Computed values

RPBE ΔSCF on r²SCAN+rVV10 geometries run on (2×2) phase of fcc-site O on Ir(111) at 1/4 ML coverage, Cl atom (bonded to P; one of 3 alike) of intact adsorbed PCl3, adsorbate coverage of 0.98 per nm² (remark: its lab check passed, but had no case like this; at best metastable, as a reacted form is lower) finished: Cl 2p3/2 binding energy (referenced to the Fermi level, calibrated to one measured line) = 199.10 eV
PBEsol ΔSCF on r²SCAN+rVV10 geometries run on pristine (001) facet of C54-type TiSi₂, Cl atom (bonded to Ti of the surface; one of 2 alike) of reacted SiCl2 (split into Si (on Si and Ti) and 2 × Cl (on Ti)), adsorbate coverage of 0.64 per nm² (remark: its lab check passed, but had no case like this; the thin slab distorts; the surface is metastable, as it has a lower form; other products may be lower) finished: Cl 2p3/2 binding energy (referenced to the Fermi level, calibrated to one measured line) = 198.04 eV
PBEsol ΔSCF on r²SCAN+rVV10 geometries run on clean (101̄0)-oriented AlN surface, Cl atom (in Cl3Si; bonded to Si; Cl-Si 2.02 Å; one of 2 alike) of the adsorbed product of the step Si2Cl6 → SiCl3* + SiCl3* (SiCl3 = trichlorosilyl), adsorbate coverage of 1.08 per nm² (remark: its lab check passed, but had no case like this; the product may have lower forms) finished: Cl 2p3/2 BE (vs. E_vac of the adsorbate-free surface, one-point calibration to experiment) = 205.10 eV
HSE06 ΔSCF on r²SCAN+rVV10 geometries run on NH₂/H-terminated Si(100)-(2×1) (one of each per dimer, all NH₂ on the same side of the dimer row), Cl atom (bonded to Si; Cl-Si 2.11 Å; one of 3 alike) of intact adsorbed SiCl4, adsorbate coverage of 0.85 per nm² (remark: its lab check passed, but had no case like this) finished: Cl 2p3/2 BE (vs. E_vac of the adsorbate-free surface, one-point calibration to experiment) = 203.64 eV
r²SCAN ΔSCF on r²SCAN+rVV10 geometries run on hydroxylated monoclinic HfO2(-111), with 2.3 terminal OH and 2.3 bridging OH per nm², Cl atom (bonded to Hf of the surface; accepting an H bond from O) of reacted SiMeCl3 (split into CH3Cl2Si (on Hf and O) and Cl (on Hf)), coverage 0.76 per nm² (remark: its lab check passed, but had no case like this; other products may be lower) finished: Cl 2p3/2 BE (vs. E_vac of the adsorbate-free surface, one-point calibration to experiment) = 202.88 eV
r²SCAN ΔSCF on HSE06 geometries run on SiO₂/Si₀.₇₅Ge₀.₂₅(110) strained to Si, added Cl atom (bonded to 1 Si at 2.00 Å; 4.9 Å into the amorphous SiO2 from the interface) at a Si dangling bond (backed by three O) with added Cl (charge 0; 4.6 Å into the amorphous SiO2 from the interface) in a stack (remark: atoms' shifts narrowly missed their lab check; one small model of the interface) finished: Cl 2p3/2 core-level energy below the Si₀.₇₅Ge₀.₂₅ valence band maximum, with one-point calibration to experiment = 199.71 eV
RPBE ΔSCF on r²SCAN+rVV10 geometries run on TiN(111) slab capped by a complete layer of NH in place of the next N plane, Cl atom (bonded to Al; accepting 2 H bonds from N; one of 3 alike) of intact adsorbed AlCl3, adsorbate coverage of 1.08 per nm² (remark: its lab check passed, but had no case like this; an idealized termination; a bond of the surface opens) finished: Cl 2p3/2 binding energy (referenced to the Fermi level, calibrated to one measured line) = 199.13 eV
r²SCAN ΔSCF on r²SCAN+rVV10 geometries run on hydroxylated monoclinic ZrO2(-111), with 4.5 bridging OH per nm², Cl atom (bonded to Si; one of 3 alike) of intact adsorbed Si2Cl6, coverage 0.75 per nm² (remark: its lab check passed, but had no case like this; partly dissociated, with a bond stretched by over 18%; a bond of the surface opens) finished: Cl 2p3/2 BE (vs. E_vac of the adsorbate-free surface, one-point calibration to experiment) = 204.09 eV
HSE06 ΔSCF on r²SCAN+rVV10 geometries run on clean anatase TiO₂(101) surface, Cl atom (in Cl2HSi; bonded to Si, and to Ti of the surface; one of 2 alike) of reacted SiHCl3 (split into Cl2HSi (on O and Ti) and Cl (on Ti)), adsorbate coverage of 0.86 per nm² (remark: its lab check passed, but had no case like this; other products may be lower) finished: Cl 2p3/2 BE (vs. E_vac of the adsorbate-free surface, one-point calibration to experiment) = 205.59 eV
r²SCAN ΔSCF on r²SCAN+rVV10 geometries run on clean Si₀.₅Ge₀.₅(100)-p(2×2) with buckled dimers, Cl atom (bonded to Si of the surface) of reacted TiCl4 (split into Cl3Ti (on Ge and Si) and Cl (on Si)), adsorbate coverage of 0.82 per nm² (remark: its lab check passed, but had no case like this; one random arrangement of the alloy; other products may be lower) finished: Cl 2p3/2 BE (vs. E_vac of the adsorbate-free surface, one-point calibration to experiment) = 203.65 eV
HSE06 ΔSCF on r²SCAN+rVV10 geometries run on OH/H-terminated Ge(100)-(2×1) (one of each per dimer, all OH on the same side of the dimer row), Cl atom (in Cl2HSi; bonded to Si; one of 2 alike) of reacted SiH2Cl2 (split into Cl2H2OSi (with OH from the slab, with no bond to the surface) and H (on Ge)), adsorbate coverage of 0.78 per nm² (remark: its lab check passed, but had no case like this; other products may be lower) finished: Cl 2p3/2 BE (vs. E_vac of the adsorbate-free surface, one-point calibration to experiment) = 204.93 eV
r²SCAN ΔSCF on r²SCAN+rVV10 geometries run on clean (110)-oriented GaAs surface, Cl atom (bonded to As of the surface) of reacted ClF3 (split into Cl (on As), F (on As) and 2 × F (on Ga)), adsorbate coverage of 0.74 per nm² (remark: its lab check passed, but had no case like this; other products may be lower) finished: Cl 2p3/2 BE (vs. E_vac of the adsorbate-free surface, one-point calibration to experiment) = 203.57 eV
r²SCAN ΔSCF on r²SCAN+rVV10 geometries run on clean Al(111), Cl atom (bonded to Al of the surface; one of 2 alike) of the adsorbed product of the step SiH2Cl* → SiH2* + Cl* (earlier: SiH2Cl2 dissociates at its bond to Cl), adsorbate coverage of 0.91 per nm² (remark: its lab check passed, but had no case like this; the product may have lower forms) finished: Cl 2p3/2 binding energy (referenced to the Fermi level, calibrated to one measured line) = 198.08 eV
HSE06 ΔSCF on r²SCAN+rVV10 geometries run on clean (101̄0)-oriented GaN surface, Cl atom (bonded to Ti, and to Ga of the surface; one of 4 alike) of intact adsorbed TiCl4, adsorbate coverage of 1.01 per nm² (remark: its lab check passed, but had no case like this; partly dissociated, with a bond stretched by over 18%) finished: Cl 2p3/2 BE (vs. E_vac of the adsorbate-free surface, one-point calibration to experiment) = 203.85 eV
r²SCAN ΔSCF on r²SCAN+rVV10 geometries run on clean Ta(110), Cl atom (bonded to 3 Ta of the surface; one of 5 alike) of reacted Si2Cl6 (split into ClSi (on Ta), 5 × Cl (on Ta) and Si (on Ta)), adsorbate coverage of 0.81 per nm² (remark: its lab check passed, but had no case like this; other products may be lower) finished: Cl 2p3/2 binding energy (referenced to the Fermi level, calibrated to one measured line) = 199.51 eV
PBEsol ΔSCF on r²SCAN+rVV10 geometries run on adsorbate-free CoSi₂(111) cut to expose an intact Si-Co-Si sandwich layer, Cl atom (bonded to Mo, and to Si and Co of the surface; one of 2 alike) of intact adsorbed MoCl5, adsorbate coverage of 0.91 per nm² (remark: its lab check passed, but had no case like this; at best metastable, as a reacted form is lower) finished: Cl 2p3/2 binding energy (referenced to the Fermi level, calibrated to one measured line) = 198.87 eV
RPBE ΔSCF on r²SCAN+rVV10 geometries run on clean (010) face of orthorhombic NiSi (Pnma, shortest axis b), Cl atom (in Cl4W; bonded to W, and to Ni of the surface; Cl-W 2.35 Å, Cl-surface Ni 2.43 Å) of reacted WCl5 (split into Cl4W (on Ni and Si) and Cl (on Si)), adsorbate coverage of 0.89 per nm² (remark: its lab check passed, but had no case like this; the thin slab distorts; the surface is metastable, as it has a lower form; other products may be lower) finished: Cl 2p3/2 binding energy (referenced to the Fermi level, calibrated to one measured line) = 198.62 eV
PBEsol ΔSCF on r²SCAN+rVV10 geometries run on α-cristobalite SiO₂(101) surface with 4.9 single silanol groups per nm², Cl atom (in Cl3HW; bonded to W; Cl-W 2.27 Å) of the adsorbed product of the step O-WCl4* + AlHMe2 → O-WHCl3* + AlMe2Cl (earlier: WCl5 binds at O-H and loses Cl as HCl), adsorbate coverage of 0.61 per nm² (remark: its lab check passed, but had no case like this; the product may have lower forms; less sure, as electrons probably drifted into a level that the hole pulls down) finished: Cl 2p3/2 BE (vs. E_vac of the adsorbate-free surface, one-point calibration to experiment) = 204.75 eV
HSE06 ΔSCF on r²SCAN+rVV10 geometries run on clean bixbyite Y₂O₃(111) surface, Cl atom (bonded to 3 Y of the surface) of reacted HCl (split into Cl (on Y) and H (on O)), adsorbate coverage of 0.52 per nm² (remark: its lab check passed, but had no case like this; other products may be lower) finished: Cl 2p3/2 BE (vs. E_vac of the adsorbate-free surface, one-point calibration to experiment) = 203.36 eV
HSE06 ΔSCF run on SiO2 on Si(001) (model 3), added Cl atom (bonded to 1 Si at 2.03 Å; 5.5 Å into the amorphous SiO2 from the interface) at an O dangling bond (backed by one Si) with Cl in place of the O (charge 0; 5.5 Å into the amorphous SiO2 from the interface) in a stack (remark: atoms' shifts narrowly missed their lab check; one small model of the interface) finished: Si-VBM-referenced Cl 2p3/2 binding energy E_b with single-line calibration to experiment = 199.54 eV
HSE06 ΔSCF on HSE06+D3(BJ) geometries run on a-HfO₂ on monolayer MoS₂, added Cl atom (bonded to 3 Mo at 2.47 to 2.75 Å; 1.4 Å into the monolayer MoS2 from the interface) at Cl on S's site with added H (charge +1; spin moment 1 μB; 0.6 Å into the monolayer MoS2 from the interface) in a stack (remark: atoms' shifts narrowly missed their lab check; one small model of the interface; the mean of any spin-split line) finished: Cl 2p3/2 core binding energy relative to E_V of monolayer MoS₂, with one-line calibration to experiment = 198.13 eV
PBEsol ΔSCF on r²SCAN+rVV10 geometries run on bare Pt(111), Cl atom (in Cl4Ta; bonded to Ta; one of 2 alike) of the adsorbed product of the step TaCl5 → TaCl4* + Cl*, coverage 0.94 per nm² (remark: its lab check passed, but had no case like this; the program warned about the relaxation's electronic state; the product may have lower forms) finished: Cl 2p3/2 binding energy (referenced to the Fermi level, calibrated to one measured line) = 198.05 eV
r²SCAN ΔSCF on r²SCAN+rVV10 geometries run on clean β-Ga₂O₃(010) slab, Cl atom (in BCl2; bonded to B, and to Ga of the surface) of reacted BCl3 (split into BCl2 (on Ga and O) and Cl (on Ga)), adsorbate coverage of 0.73 per nm² (remark: its lab check passed, but had no case like this; the surface is metastable, as it has a lower form; other products may be lower) finished: Cl 2p3/2 BE (vs. E_vac of the adsorbate-free surface, one-point calibration to experiment) = 205.78 eV
r²SCAN ΔSCF on r²SCAN+rVV10 geometries run on bare Au(111), Cl atom (bonded to 3 Au of the surface) of the adsorbed product of the step TiCl4 → TiCl3* + Cl*, coverage 0.86 per nm² (remark: its lab check passed, but had no case like this; the real surface's full reconstruction is left out; the product may have lower forms) finished: Cl 2p3/2 binding energy (referenced to the Fermi level, calibrated to one measured line) = 197.39 eV